Formula  System  Method  Remark  Result
amorphous In-Zn oxide (In:Zn = 2:1)  O atom (neighbours In at 2.13 Å (which has 4 O), In at 2.14 Å (5 O), In at 2.19 Å (6 O), In at 2.23 Å (6 O); 3.53 Å from the defect) at an O vacancy holding one H (charge 0; as H on metal; the missing O was bonded to 2 In and 1 Zn; nearest metals In at 2.1 Å, In at 2.2 Å, Zn at 2.8 Å, In at 3.5 Å and Zn at 3.7 Å)  HSE06 on r²SCAN geometries  a learned potential made the glass; it may ionize in a larger cell; this form is never the stable one in HSE06  atomic s spin population ρs in the PAW sphere 0.007 electrons; p spin population ρp inside the atom's PAW sphere 0.054 electrons
amorphous 2:3:1 indium-gallium-zinc oxide  In atom (neighbours O at 2.07, 2.08, 2.11, 2.14 and 2.19 Å; nearest metal Ga at 3.14 Å; 5.97 Å from the defect) at an O vacancy with one H 6.0 Å away (charge 0; as H on metal; the missing O was bonded to 1 In and 2 Ga; the metals nearest to the vacant site are In at 2.0 Å, Zn at 2.2 Å, Ga at 2.5 Å, Ga at 3.0 Å and In at 3.1 Å)  r²SCAN  a learned potential made the glass; this form is never the stable one in HSE06  atomic s spin population ρs in the PAW sphere 0.001 electrons; p spin population ρp inside the atom's PAW sphere -0.002 electrons; l = 2 spin population in the atom's PAW augmentation sphere 0.000 electrons
low-density a-InGaZnO4 model with ρ = 4.75 g·cm⁻³  O atom (neighbours Ga at 1.91 Å (which has 4 O), Zn at 2.02 Å (4 O), In at 2.18 Å (4 O), In at 2.21 Å (5 O); 3.13 Å from the defect) at an O vacancy with one H 3.1 Å away (charge 0; as H on metal; the missing O was bonded to 1 In, 1 Ga and 1 Zn; the metals nearest to the vacant site are In at 1.7 Å, Zn at 2.2 Å, Zn at 3.2 Å, In at 3.4 Å and Ga at 3.4 Å)  LAK on r²SCAN geometries  a learned potential made the glass; this form is never the stable one in HSE06  atomic s spin population ρs in the PAW sphere 0.007 electrons; p spin population ρp inside the atom's PAW sphere 0.059 electrons
amorphous In-Ga-O with In:Ga = 1:5  In atom (neighbours O at 2.05, 2.07, 2.10, 2.16 and 2.18 Å; nearest metal Ga at 2.99 Å; 4.82 Å from the defect) at an O vacancy (charge +1; the missing O was bonded to 3 Ga; nearest metals Ga at 1.9 Å, Ga at 2.0 Å, Ga at 2.4 Å, Ga at 2.9 Å and In at 3.7 Å)  r²SCAN  a learned potential made the glass; this form is never the stable one in HSE06  atomic s spin population ρs in the PAW sphere 0.002 electrons; p spin population ρp inside the atom's PAW sphere 0.002 electrons; l = 2 spin population in the atom's PAW augmentation sphere 0.001 electrons